Within the Bethe-Salpeter equation (on r2SCAN's bands), Tc$_{2}$PdO$_{8}$ in P$\bar{4}$, #81 is found to have an E$_{b}$^BSE (lowest singlet exciton) of 1.122 eV, an energy of the first bright exciton relative to the lowest singlet exciton of 115 meV, an E(first non-dark singlet) − E(S$_{1}$) of 115 meV, a total oscillator strength f$_{tot}$ of the first bright exciton of 0.30 per nm³, a polarization-maximized oscillator strength of the lowest bright excitonic transition of 0.5 per nm³ and a ΔE$_{ST}$ of 305.7 meV.
ErRb$_{5}$Br$_{8}$ in C2/m, #12 was studied in the Bethe-Salpeter equation (on r2SCAN's bands), where its E$_{b}$^BSE (lowest singlet exciton) equals 1.376 eV, its ΔE$_{ST}$ equals 190.4 meV, its polarization-maximized oscillator strength of the lowest bright excitonic transition equals 1.0 per nm³, its total oscillator strength f$_{tot}$ of the first bright exciton equals 0.33 per nm³, its E(first non-dark singlet) − E(S$_{1}$) equals 195 meV and its energy of the first bright exciton relative to the lowest singlet exciton equals 310 meV.